Calculated properties

With rev-vdW-DF2, we obtain for the surface reaction CH₂CHCHC_ads → CHCHCHC_ads + H_ads on single-crystal Mo(110) a C-H distance in the transition state (breaking bond) of 1.55 Å, a magnitude of the transition state's imaginary frequency (rigid slab) of 1013 cm-1, a net Bader charge on the adsorbate in the transition state of -1.69 e and a zero-point correction to the forward barrier of -0.13 eV.

Calculations on the reaction (CH3)3CNH2* → CH3C(CH2)(CH3)NH2* + H* on Rh(111) precovered with 7.9 NH per nm² (1.01 nm² cell) with rev-vdW-DF2 (remark: the layer rearranges into a higher form than its reference, and a lower one may exist) yield a C-H distance in the transition state (breaking bond) of 1.53 Å, a magnitude of the transition state's imaginary frequency (rigid slab) of 903 cm-1, a net Bader charge on the adsorbate in the transition state of -0.01 e and a zero-point correction to the forward barrier of -0.16 eV.

With rev-vdW-DF2, we obtain for the reaction CH3C(C)CCH3* → CH3C(C)CCH2* + H* on Ru(0001) a C-H distance in the transition state (breaking bond) of 1.55 Å, a magnitude of the transition state's imaginary frequency (rigid slab) of 909 cm-1, a net Bader charge on the adsorbate in the transition state of -0.82 e and a zero-point correction to the forward barrier of -0.13 eV.

Calculations on the reaction CH3CH(C)NCHCNC(CH2)CH2* → CH3CH(C)NCHCNC(CH)CH2* + H* on Ni(111) with rev-vdW-DF2 yield a C-H distance in the transition state (breaking bond) of 1.83 Å, a magnitude of the transition state's imaginary frequency (rigid slab) of 774 cm-1, a net Bader charge on the adsorbate in the transition state of -1.45 e and a zero-point correction to the forward barrier of -0.21 eV.